First-principles data

formula	symmetry	system	functional	remark	surface energy per unit area [J/m²]
(11-20) CaCoNi2Ga4 surface	#166	film 8.0 angstroms in thickness	GGA-PBEsol	-	1.33
(11-20) RaAs2O6 surface	#162	film 9.9 angstroms in thickness	HISS+SOC	doubtful: it includes the strain energy of another functional's geometry	0.62
(11-20) CsCaInBr6 surface	#149	film 14.4 angstroms in thickness	PET-OMat-S (machine-learned potential)	-	0.10
(0 1 0) ordered Cd0.5Zn0.5S surface	#26	film 6.9 angstroms in thickness	r²SCAN+D3(BJ)	-	0.58